| formula | symmetry | theory | result |
|---|---|---|---|
| (102) orthorhombic Mn3Sn2 surface | Pnma | DFT-r2SCAN | work function Φ 4.39 eV |
| hexagonal TaW2 | P63/mmc | DFT-r2SCAN | atomic volume 17.3 Å³ per atom |
| delafossite CoPtO2 | - | DFT-r2SCAN | net magnetization 0.00 μB/atom |
| rhombohedral Zr5As2Te4 | R-3m | DFT-r2SCAN | modulus of elasticity in shear 27 GPa; Young modulus 68 GPa |
| (0001) rhombohedral Sb3Se4 surface | R-3m | r²SCAN+rVV10 | work function Φ 4.60 eV |
| hexagonal InZr3N2 | P63/mmc | DFT-r2SCAN | net magnetization 0.00 μB/atom |
| tetragonal Ti2WSi2 | P4/mbm | DFT-r2SCAN | theoretical density 7.60 g/cm^3; energy above the convex hull of competing phases -38 meV per atom; E_coh 6.03 eV atom⁻¹; density of states at the Fermi energy 0.31 per eV per atom |
| orthorhombic MgV2O5 | Cmcm | r²SCAN+U, with HSE06's ε∞ | ε(0) 7.4 |